Relaxed structures from a DFT study of these cases:
- an S vacancy with added 2 H near the interface of amorphous HfO2 on monolayer WS2
- an S vacancy near the interface of amorphous HfO2 on monolayer WS2

They can include metastable forms and reference structures, such as a clean host or a free molecule. Learned potentials proposed many of the starting structures, and made any amorphous part.

A periodic cell (H10Hf46O96S31W16, charge +3, net moment 1 μB), relaxed in r2SCAN+rVV10:
199
Lattice="12.6808 0 0 0 10.9819 0 0 0 19.6542" pbc="T T T"
S 4.327 1.457 1.348
S 5.892 4.196 1.437
S 2.74 9.721 1.437
S 1.156 1.432 1.458
S 7.486 1.439 1.462
S 10.663 1.459 1.536
S 2.752 4.201 1.454
S 9.091 4.191 1.507
S 12.247 4.195 1.487
S 10.665 6.939 1.487
S 1.161 6.951 1.477
S 4.315 6.962 1.478
S 7.497 6.958 1.491
S 5.922 9.726 1.479
S 9.078 9.721 1.518
S 12.254 9.699 1.473
W 2.813 0.581 2.961
W 5.835 0.589 2.983
W 4.323 3.212 2.957
W 1.181 3.276 3.02
W 7.463 3.275 3.018
W 2.752 6.028 3.035
W 5.895 6.028 3.022
W 12.264 6.031 3.044
W 1.172 8.788 3.028
W 4.324 8.813 3.019
W 10.68 8.774 3.038
W 12.258 0.525 3.058
W 9.057 0.554 3.075
W 10.675 3.292 3.081
W 9.07 6.031 3.052
W 7.472 8.791 3.054
S 1.231 1.445 4.541
S 5.858 4.147 4.547
S 7.389 1.47 4.593
S 10.663 1.451 4.644
S 2.797 4.136 4.564
S 9.047 4.196 4.611
S 12.29 4.205 4.609
S 1.185 6.949 4.593
S 7.465 6.944 4.603
S 10.665 6.939 4.596
S 4.331 6.968 4.58
S 9.072 9.673 4.583
S 12.272 9.669 4.586
S 2.784 9.771 4.565
S 5.858 9.773 4.588
H 2.305 1.842 6.286
H 9.084 10.139 6.705
H 11.311 7.394 7.009
O 2.676 2.05 7.16
H 9.118 3.337 7.18
H 4.802 2.777 7.258
O 12.026 10.656 7.274
O 12.258 2.551 7.415
O 12.2 7.483 7.377
O 9.275 10.779 7.4
O 3.506 6.774 7.521
Hf 10.868 1.192 7.608
O 5.306 3.544 7.588
H 6.471 5.292 7.588
O 1.745 4.804 7.692
O 4.348 9.764 7.893
O 9.082 2.762 7.963
O 5.999 6.012 8.021
O 1.963 9.779 8.043
Hf 3.786 4.959 8.247
O 5.249 1.038 8.291
Hf 3.184 0.441 8.426
O 11.107 4.963 8.407
Hf 1.178 2.945 8.496
O 7.599 8.917 8.472
Hf 0.006 9.261 8.458
Hf 0.176 5.847 8.605
Hf 3.272 8.227 8.748
Hf 6.774 2.439 8.773
Hf 6.028 10.132 8.925
O 1.313 7.537 9.129
O 7.575 0.62 9.27
O 1.255 1.138 9.318
O 9.084 6.377 9.399
Hf 7.182 7.022 9.362
O 10.752 8.791 9.412
Hf 9.161 10.015 9.422
O 10.579 0.661 9.484
O 3.144 3.26 9.475
O 7.485 4.321 9.526
Hf 9.66 4.362 9.638
O 5.336 8.103 9.657
O 0.718 4.241 10
O 3.692 5.677 10.093
O 3.284 0.103 10.367
O 0.482 9.712 10.397
O 12.218 6.517 10.473
O 5.999 2.478 10.564
O 11.187 3.179 10.611
O 8.455 8.495 10.847
O 3.101 8.25 10.892
O 5.889 10.544 10.855
O 8.604 2.612 10.979
Hf 10.232 7.317 10.961
O 6.573 6.22 11.143
Hf 1.231 0.495 11.243
Hf 0.892 7.922 11.246
O 8.934 10.888 11.334
Hf 10.379 1.543 11.352
Hf 2.914 4.012 11.394
O 10.267 5.315 11.392
Hf 4.648 6.902 11.431
Hf 7.171 1.038 11.532
Hf 6.867 4.143 11.579
Hf 12.225 4.682 11.713
Hf 4.123 10.128 11.938
O 1.565 5.488 11.982
O 1.858 2.316 12.062
O 11.642 8.251 12.135
O 12.115 0.756 12.237
O 4.877 4.407 12.177
O 5.354 8.559 12.518
O 2.143 10.25 12.535
Hf 8.305 9.272 12.795
O 8.226 4.669 13.044
O 9.316 7.377 13.003
O 4.633 0.603 13.089
O 6.877 2.463 13.063
O 1.499 7.898 13.101
O 9.842 1.686 13.311
O 3.788 6.607 13.26
O 7.239 10.889 13.275
O 12.361 3.553 13.388
O 12.21 6.119 13.625
O 10 9.812 13.559
O 2.849 4.024 13.654
Hf 1.844 6.078 14.038
Hf 11.101 7.937 14.098
Hf 11.224 0.356 14.184
Hf 1.4 2.594 14.167
O 6.061 5.96 14.215
Hf 8.588 3.025 14.318
Hf 8.104 6.277 14.421
Hf 5.123 7.79 14.409
O 7.264 8.314 14.446
Hf 1.663 9.457 14.437
Hf 5.953 0.883 14.524
Hf 4.679 4.481 14.489
O 12.298 9.582 14.59
O 1.778 0.555 14.697
O 3.63 9.122 14.861
O 4.846 2.515 15.163
Hf 11.613 4.779 15.192
O 10.041 6.167 15.154
O 0.991 4.558 15.328
O 12.503 1.766 15.381
O 1.475 7.53 15.429
O 10.24 3.271 15.485
O 7.862 4.529 15.541
O 3.451 5.745 15.546
O 7.585 1.795 15.567
O 5.776 10.261 15.699
O 10.237 0.547 15.855
O 9.968 8.716 15.92
O 2.335 2.612 16.131
O 12.042 6.599 16.368
O 5.301 7.778 16.428
O 7.911 6.926 16.514
O 5.347 4.508 16.641
Hf 7.167 8.895 16.646
Hf 1.345 0.736 16.749
O 1.702 9.681 16.676
Hf 3.955 9.514 16.89
Hf 11.286 2.105 17.071
Hf 4.295 2.474 17.135
Hf 10.225 7.106 17.131
O 11.885 4.118 17.181
O 8.146 10.535 17.218
O 3.404 0.54 17.332
Hf 1.291 4.005 17.309
Hf 0.884 7.738 17.282
Hf 7.251 5.078 17.364
Hf 10.322 10.184 17.396
O 12.132 0.135 17.453
Hf 7.816 1.571 17.536
Hf 3.862 5.995 17.496
O 5.866 1.556 17.935
O 1.67 5.935 17.9
O 3.124 7.924 17.856
O 0.608 2.241 18.041
O 11.658 8.448 17.983
O 3.31 4.005 18.105
O 9.811 1.297 18.241
O 7.869 3.449 18.201
O 5.72 9.458 18.178
O 9.233 5.66 18.271
O 9.003 8.501 18.292
H 5.909 10.356 18.5
H 9.616 4.848 18.622
O 5.731 6.116 18.571
H 5.897 6.986 18.956
H 8.878 8.272 19.218

A periodic cell (H10Hf46O96S31W16, charge +1, net moment 1 μB), relaxed in r2SCAN+rVV10:
199
Lattice="12.6808 0 0 0 10.9819 0 0 0 19.6542" pbc="T T T"
S 4.373 1.483 1.372
S 5.989 4.218 1.436
S 2.79 9.716 1.442
S 1.214 1.444 1.499
S 7.527 1.444 1.501
S 2.774 4.219 1.457
S 9.158 4.194 1.533
S 12.302 4.197 1.516
S 10.721 6.947 1.504
S 1.204 6.963 1.483
S 4.364 6.966 1.476
S 7.564 6.975 1.497
S 5.977 9.739 1.496
S 9.136 9.736 1.538
S 12.307 9.719 1.495
S 10.721 1.47 1.566
W 4.398 3.28 2.938
W 2.904 0.534 2.985
W 5.838 0.57 3.024
W 7.523 3.291 3.044
W 2.802 6.037 3.036
W 5.959 6.04 3.023
W 1.23 8.794 3.042
W 4.378 8.804 3.025
W 12.316 0.532 3.09
W 9.108 0.564 3.101
W 1.241 3.291 3.051
W 10.734 3.301 3.117
W 9.128 6.041 3.073
W 12.322 6.04 3.065
W 7.526 8.799 3.069
W 10.737 8.781 3.058
S 1.316 1.437 4.56
S 7.419 1.471 4.62
S 2.874 4.162 4.582
S 5.918 4.176 4.567
S 9.101 4.208 4.641
S 12.353 4.22 4.64
S 1.246 6.959 4.613
S 4.386 6.965 4.583
S 7.516 6.954 4.621
S 10.721 6.95 4.619
S 2.85 9.747 4.603
S 9.124 9.676 4.602
S 12.335 9.669 4.611
S 5.896 9.757 4.622
S 10.711 1.455 4.684
H 2.296 1.858 6.287
H 9.048 10.158 6.667
H 11.431 7.401 6.836
O 2.652 2.047 7.179
H 4.798 2.797 7.19
H 9.057 3.328 7.153
O 12.031 10.677 7.319
H 6.415 5.374 7.423
O 12.226 7.483 7.383
O 9.264 10.753 7.399
O 12.223 2.566 7.467
O 3.478 6.767 7.521
Hf 10.84 1.195 7.559
O 5.289 3.54 7.585
O 1.721 4.795 7.706
O 4.333 9.748 7.904
O 9.036 2.78 7.959
O 5.98 6.019 7.994
O 1.954 9.761 8.065
Hf 3.76 4.951 8.221
O 5.231 1.028 8.289
Hf 3.172 0.428 8.413
O 11.099 4.958 8.423
Hf 1.163 2.934 8.501
O 7.582 8.904 8.474
Hf 12.678 9.257 8.46
Hf 0.161 5.847 8.595
Hf 6.753 2.443 8.751
Hf 3.262 8.208 8.758
Hf 6.016 10.126 8.913
O 1.307 7.518 9.155
O 7.554 0.62 9.258
O 1.25 1.13 9.326
Hf 7.159 7.003 9.34
O 9.068 6.374 9.393
O 10.741 8.796 9.42
Hf 9.147 10.016 9.404
O 10.528 0.683 9.457
O 3.137 3.266 9.482
O 7.458 4.329 9.529
Hf 9.636 4.358 9.629
O 5.322 8.086 9.661
O 0.733 4.231 10.032
O 3.67 5.692 10.07
O 3.276 0.098 10.361
O 0.476 9.7 10.406
O 12.192 6.51 10.465
O 5.983 2.477 10.552
O 11.171 3.186 10.61
O 8.443 8.495 10.845
O 5.879 10.536 10.847
O 3.093 8.244 10.909
O 8.588 2.614 10.966
Hf 10.211 7.319 10.952
O 6.566 6.221 11.136
Hf 1.224 0.487 11.243
Hf 10.361 1.54 11.327
Hf 0.878 7.902 11.251
O 8.913 10.889 11.322
Hf 2.864 4.029 11.371
O 10.242 5.315 11.391
Hf 4.637 6.876 11.438
Hf 7.154 1.038 11.517
Hf 6.842 4.143 11.568
Hf 12.198 4.688 11.708
Hf 4.111 10.112 11.923
O 1.539 5.529 11.981
O 1.845 2.314 12.061
O 4.846 4.441 12.148
O 11.626 8.241 12.13
O 12.097 0.757 12.215
O 5.35 8.55 12.508
O 2.139 10.253 12.54
Hf 8.283 9.273 12.785
O 6.854 2.465 13.048
O 8.203 4.669 13.032
O 9.298 7.377 12.998
O 4.623 0.582 13.083
O 1.484 7.907 13.107
O 9.824 1.69 13.291
O 3.77 6.615 13.273
O 7.226 10.895 13.267
O 12.35 3.562 13.379
O 9.981 9.814 13.539
O 2.823 4.04 13.641
O 12.194 6.127 13.638
Hf 1.82 6.087 14.046
Hf 11.075 7.943 14.094
Hf 11.205 0.363 14.168
Hf 1.383 2.602 14.162
O 6.044 5.969 14.2
Hf 8.567 3.023 14.307
Hf 8.089 6.278 14.416
Hf 5.115 7.806 14.408
O 7.253 8.313 14.443
Hf 1.642 9.462 14.44
Hf 5.935 0.877 14.522
Hf 4.654 4.5 14.489
O 12.278 9.592 14.567
O 1.759 0.559 14.687
O 3.603 9.111 14.861
O 4.821 2.517 15.136
Hf 11.593 4.781 15.202
O 10.028 6.171 15.151
O 0.972 4.56 15.329
O 12.481 1.771 15.359
O 1.425 7.535 15.434
O 10.221 3.271 15.467
O 7.842 4.529 15.521
O 7.569 1.792 15.556
O 3.421 5.748 15.551
O 5.751 10.239 15.673
O 10.218 0.544 15.831
O 9.97 8.707 15.9
O 2.313 2.616 16.116
O 12.023 6.569 16.409
O 5.278 7.771 16.424
O 7.899 6.92 16.503
O 5.332 4.512 16.605
Hf 1.328 0.738 16.74
Hf 7.139 8.879 16.666
O 1.68 9.683 16.672
Hf 3.934 9.513 16.891
Hf 11.267 2.096 17.062
Hf 4.277 2.478 17.116
Hf 10.208 7.111 17.14
O 11.866 4.101 17.174
O 8.127 10.527 17.164
O 3.389 0.542 17.301
Hf 1.274 4.002 17.313
Hf 0.864 7.735 17.299
O 12.116 0.13 17.417
Hf 7.248 5.068 17.36
Hf 10.303 10.186 17.387
Hf 7.798 1.556 17.535
Hf 3.847 5.997 17.505
O 3.094 7.922 17.835
O 5.846 1.56 17.89
O 1.656 5.931 17.892
O 0.588 2.23 18.018
O 11.633 8.461 17.967
O 3.294 4.004 18.076
O 9.798 1.263 18.213
O 7.886 3.433 18.154
O 5.691 9.455 18.165
O 9.208 5.659 18.252
O 8.974 8.514 18.274
O 5.724 6.06 18.539
H 5.873 10.317 18.571
H 9.577 4.899 18.717
H 5.892 6.746 19.197
H 8.856 8.355 19.217

A periodic cell (H10Hf46O96S31W16), relaxed in r2SCAN+rVV10:
199
Lattice="12.6808 0 0 0 10.9819 0 0 0 19.6542" pbc="T T T"
S 4.418 1.508 1.374
S 6.068 4.258 1.43
S 2.843 9.711 1.442
S 1.283 1.456 1.519
S 7.56 1.461 1.527
S 2.846 4.238 1.47
S 9.229 4.215 1.532
S 12.375 4.21 1.524
S 1.263 6.976 1.488
S 4.422 6.981 1.478
S 7.626 7.005 1.5
S 10.784 6.967 1.508
S 12.368 9.739 1.505
S 6.03 9.773 1.52
S 9.191 9.762 1.546
S 10.778 1.492 1.572
W 4.507 3.311 2.923
W 2.992 0.497 2.994
W 7.584 3.341 3.043
W 2.863 6.051 3.04
W 6.027 6.063 3.026
W 1.289 8.803 3.049
W 4.428 8.804 3.032
W 5.819 0.584 3.071
W 9.161 0.593 3.106
W 12.371 0.552 3.096
W 1.316 3.312 3.06
W 10.799 3.321 3.124
W 9.191 6.06 3.075
W 12.382 6.055 3.071
W 7.581 8.82 3.077
W 10.796 8.802 3.062
S 1.394 1.438 4.553
S 7.457 1.501 4.625
S 2.971 4.168 4.581
S 5.991 4.203 4.583
S 9.166 4.231 4.647
S 12.423 4.235 4.646
S 1.304 6.968 4.621
S 4.447 6.972 4.588
S 7.581 6.974 4.627
S 10.781 6.97 4.62
S 2.91 9.737 4.629
S 9.179 9.702 4.602
S 12.393 9.687 4.615
S 5.941 9.761 4.648
S 10.762 1.476 4.695
H 2.272 1.855 6.287
H 9.036 10.161 6.65
H 11.482 7.401 6.761
H 4.792 2.808 7.136
H 9.02 3.32 7.14
O 2.624 2.041 7.189
H 6.372 5.439 7.312
O 12.016 10.682 7.335
O 12.225 7.482 7.382
O 9.244 10.74 7.399
Hf 10.814 1.195 7.534
O 12.191 2.572 7.492
O 3.456 6.759 7.518
O 5.27 3.534 7.577
O 1.698 4.787 7.71
O 4.315 9.74 7.91
O 9.007 2.786 7.957
O 5.968 6.019 7.97
O 1.937 9.754 8.073
Hf 3.736 4.94 8.202
O 5.213 1.02 8.288
Hf 3.156 0.423 8.408
O 11.083 4.955 8.43
Hf 1.143 2.925 8.501
O 7.565 8.892 8.477
Hf 12.663 9.254 8.458
Hf 0.142 5.846 8.587
Hf 6.731 2.441 8.737
Hf 3.246 8.197 8.757
Hf 6.002 10.119 8.906
O 1.293 7.508 9.162
O 7.534 0.618 9.253
O 1.233 1.124 9.331
Hf 7.137 6.986 9.324
O 10.495 0.691 9.446
O 9.05 6.37 9.39
O 10.726 8.795 9.423
Hf 9.131 10.014 9.396
O 3.122 3.263 9.484
O 7.436 4.329 9.53
Hf 9.615 4.353 9.624
O 5.305 8.075 9.658
O 0.726 4.224 10.043
O 3.655 5.69 10.057
O 3.259 0.099 10.361
O 0.461 9.692 10.409
O 5.968 2.473 10.544
O 12.171 6.505 10.459
O 11.153 3.185 10.61
O 8.43 8.493 10.847
O 5.863 10.529 10.841
Hf 10.19 7.317 10.949
O 3.077 8.241 10.909
O 8.57 2.612 10.964
O 6.549 6.215 11.129
Hf 1.209 0.481 11.244
Hf 10.342 1.536 11.317
Hf 0.861 7.892 11.251
O 8.892 10.887 11.319
Hf 2.834 4.031 11.36
O 10.222 5.313 11.389
Hf 4.62 6.867 11.43
Hf 7.135 1.035 11.51
Hf 6.822 4.138 11.564
Hf 12.177 4.688 11.703
Hf 4.094 10.105 11.917
O 1.516 5.54 11.978
O 1.829 2.31 12.062
O 4.823 4.44 12.139
O 11.608 8.233 12.129
O 12.078 0.755 12.208
O 5.334 8.544 12.503
O 2.127 10.251 12.541
Hf 8.262 9.268 12.783
O 6.835 2.459 13.045
O 8.184 4.662 13.029
O 9.279 7.373 12.998
O 4.61 0.569 13.084
O 1.468 7.908 13.108
O 9.805 1.687 13.285
O 3.75 6.612 13.265
O 7.208 10.892 13.266
O 12.334 3.565 13.375
O 9.962 9.81 13.534
O 2.799 4.044 13.636
O 12.176 6.128 13.642
Hf 1.799 6.088 14.046
Hf 11.054 7.941 14.095
Hf 11.185 0.362 14.164
Hf 1.363 2.602 14.161
O 6.025 5.963 14.187
Hf 8.545 3.016 14.309
Hf 8.07 6.273 14.413
Hf 5.093 7.799 14.403
O 7.232 8.307 14.44
Hf 1.625 9.46 14.442
Hf 5.918 0.872 14.527
Hf 4.632 4.499 14.484
O 12.26 9.591 14.559
O 1.738 0.558 14.684
O 3.586 9.108 14.863
O 4.797 2.513 15.124
O 10.01 6.168 15.149
Hf 11.574 4.779 15.204
O 0.953 4.56 15.33
O 12.458 1.77 15.352
O 1.397 7.535 15.434
O 10.202 3.268 15.46
O 7.821 4.526 15.515
O 3.405 5.754 15.544
O 7.551 1.786 15.561
O 5.731 10.239 15.687
O 10.199 0.539 15.825
O 9.954 8.7 15.896
O 2.288 2.615 16.111
O 12.003 6.562 16.417
O 5.26 7.764 16.412
O 7.883 6.911 16.496
O 5.313 4.51 16.589
Hf 1.309 0.737 16.738
Hf 7.12 8.865 16.677
O 1.663 9.682 16.669
Hf 3.922 9.514 16.895
Hf 11.245 2.09 17.061
Hf 4.255 2.482 17.109
Hf 10.189 7.11 17.144
O 8.109 10.52 17.147
O 11.844 4.095 17.171
O 3.371 0.541 17.29
Hf 1.252 4 17.317
Hf 0.846 7.734 17.303
O 12.098 0.124 17.403
Hf 7.236 5.059 17.361
Hf 10.283 10.184 17.39
Hf 7.771 1.541 17.549
Hf 3.83 5.996 17.504
O 3.072 7.918 17.82
O 5.822 1.581 17.878
O 1.636 5.929 17.884
O 0.564 2.224 18.01
O 11.611 8.464 17.961
O 7.897 3.423 18.126
O 3.272 4.007 18.062
O 9.783 1.242 18.208
O 5.675 9.395 18.174
O 9.183 5.663 18.252
O 8.948 8.514 18.27
O 5.709 6.047 18.522
H 5.863 10.161 18.734
H 9.541 4.935 18.776
H 8.826 8.357 19.215
H 5.854 6.65 19.262

A periodic cell (H10Hf46O96S31W16, charge +1, net moment 1 μB), relaxed in r2SCAN+rVV10:
199
Lattice="12.6808 0 0 0 10.9819 0 0 0 19.6542" pbc="T T T"
S 4.436 1.482 1.385
S 2.866 9.725 1.447
S 1.247 1.484 1.461
S 7.623 1.484 1.456
S 10.787 1.497 1.536
S 2.891 4.222 1.506
S 6.005 4.22 1.484
S 9.221 4.226 1.511
S 12.375 4.232 1.499
S 1.293 6.972 1.493
S 4.433 6.996 1.521
S 7.601 6.982 1.492
S 10.79 6.967 1.486
S 12.383 9.732 1.474
S 6.028 9.763 1.501
S 9.201 9.751 1.508
W 2.873 0.614 2.955
W 6.005 0.675 2.996
W 4.473 3.208 3.024
W 1.293 3.311 3.047
W 7.608 3.309 3.037
W 1.294 8.816 3.035
W 7.597 8.821 3.048
W 10.804 8.806 3.033
W 4.441 8.851 3.05
W 9.179 0.589 3.072
W 12.374 0.559 3.067
W 10.798 3.328 3.091
W 2.877 6.055 3.071
W 6.02 6.057 3.059
W 9.189 6.068 3.054
W 12.388 6.064 3.058
S 1.334 1.478 4.565
S 7.538 1.519 4.629
S 2.924 4.158 4.612
S 6.008 4.169 4.602
S 9.181 4.242 4.625
S 12.404 4.245 4.63
S 1.302 6.986 4.623
S 4.455 7.005 4.618
S 7.597 6.99 4.614
S 10.779 6.979 4.596
S 9.197 9.7 4.576
S 12.393 9.695 4.593
S 2.885 9.814 4.585
S 5.999 9.829 4.597
S 10.769 1.478 4.651
H 2.204 1.92 6.339
H 8.979 10.129 6.675
H 11.329 7.37 6.867
H 5.082 1.234 7.109
H 9.035 3.43 7.172
O 2.539 2.036 7.253
H 6.316 5.434 7.339
O 11.931 10.646 7.321
O 12.124 2.536 7.435
O 12.138 7.466 7.391
O 9.164 10.759 7.385
Hf 10.744 1.177 7.524
O 6.726 6.281 7.567
O 3.667 6.546 7.647
O 1.608 4.689 7.686
O 5.384 3.802 7.824
O 4.272 9.775 7.921
O 8.963 2.851 7.954
O 1.879 9.699 7.993
O 5.19 1.093 8.063
Hf 3.638 4.666 8.29
Hf 2.95 0.358 8.425
O 11.058 4.932 8.383
Hf 12.592 9.225 8.449
O 7.579 8.92 8.504
Hf 0.994 2.895 8.561
Hf 0.118 5.817 8.585
Hf 6.77 2.69 8.719
Hf 3.269 8.123 8.673
Hf 6.007 10.095 8.864
O 1.318 7.465 9.09
O 7.431 0.652 9.227
O 1.086 1.039 9.312
Hf 7.23 6.956 9.293
O 10.447 0.728 9.436
O 9.166 6.423 9.438
O 10.711 8.846 9.443
Hf 9.104 10.047 9.418
O 2.973 3.126 9.587
O 7.494 4.463 9.587
O 5.32 8.027 9.583
Hf 9.65 4.399 9.659
O 0.602 4.255 10.001
O 3.726 5.494 10.165
O 3.198 0.126 10.353
O 0.469 9.657 10.381
O 5.953 2.54 10.502
O 12.184 6.534 10.456
O 11.136 3.185 10.639
O 3.08 8.229 10.793
O 5.774 10.532 10.768
O 8.535 2.631 10.941
O 8.451 8.52 10.875
Hf 10.218 7.346 10.992
O 6.524 6.201 11.145
Hf 0.894 7.888 11.22
Hf 1.152 0.469 11.261
Hf 10.296 1.551 11.331
O 8.849 10.924 11.312
Hf 7.07 1.041 11.441
O 10.257 5.334 11.434
Hf 4.632 6.91 11.35
Hf 2.939 3.964 11.481
Hf 6.846 4.146 11.616
Hf 12.191 4.686 11.74
Hf 4.063 10.135 11.921
O 1.534 5.432 11.995
O 1.798 2.266 12.102
O 12.033 0.724 12.198
O 11.657 8.243 12.161
O 4.884 4.25 12.293
O 5.274 8.563 12.499
O 2.092 10.212 12.518
Hf 8.258 9.271 12.794
O 4.591 0.627 13.031
O 6.877 2.425 13.039
O 9.295 7.375 13.02
O 8.219 4.653 13.056
O 1.523 7.865 13.075
O 3.771 6.539 13.176
O 7.138 10.859 13.195
O 9.806 1.69 13.3
O 12.32 3.539 13.406
O 9.958 9.815 13.535
O 12.194 6.11 13.648
O 2.804 3.998 13.693
Hf 1.818 6.057 14.036
Hf 11.068 7.925 14.107
Hf 11.176 0.351 14.172
Hf 1.352 2.57 14.185
O 6.042 5.929 14.202
Hf 8.552 3.003 14.328
Hf 8.076 6.269 14.428
Hf 5.06 7.733 14.374
O 7.206 8.294 14.421
Hf 1.618 9.426 14.432
Hf 5.921 0.869 14.494
Hf 4.66 4.452 14.496
O 12.26 9.581 14.569
O 1.737 0.525 14.686
O 3.586 9.09 14.84
O 4.8 2.477 15.155
Hf 11.581 4.76 15.214
O 10.015 6.144 15.159
O 0.963 4.546 15.349
O 12.458 1.739 15.373
O 1.385 7.514 15.413
O 10.204 3.248 15.488
O 7.82 4.512 15.534
O 3.453 5.803 15.506
O 7.538 1.764 15.558
O 5.726 10.268 15.684
O 10.19 0.524 15.835
O 9.951 8.687 15.897
O 2.282 2.579 16.133
O 12.004 6.547 16.414
O 5.261 7.77 16.387
O 7.875 6.908 16.497
O 5.309 4.488 16.613
Hf 7.105 8.865 16.641
Hf 1.299 0.705 16.746
O 1.662 9.653 16.66
Hf 3.92 9.494 16.875
Hf 11.24 2.072 17.076
Hf 4.253 2.44 17.132
Hf 10.189 7.093 17.143
O 11.845 4.079 17.187
O 8.1 10.505 17.163
O 3.362 0.512 17.315
Hf 1.249 3.971 17.328
Hf 0.845 7.714 17.29
O 12.089 0.102 17.423
Hf 7.225 5.051 17.367
Hf 10.274 10.164 17.393
Hf 7.766 1.53 17.544
Hf 3.826 5.976 17.488
O 3.08 7.899 17.815
O 5.823 1.551 17.926
O 1.643 5.91 17.877
O 0.558 2.197 18.029
O 11.617 8.44 17.964
O 7.868 3.414 18.149
O 3.27 3.985 18.068
O 9.769 1.236 18.22
O 5.671 9.397 18.16
O 9.182 5.646 18.253
O 8.958 8.495 18.272
O 5.692 6.061 18.533
H 5.86 10.222 18.63
H 9.551 4.888 18.722
H 5.848 6.779 19.16
H 8.831 8.328 19.213
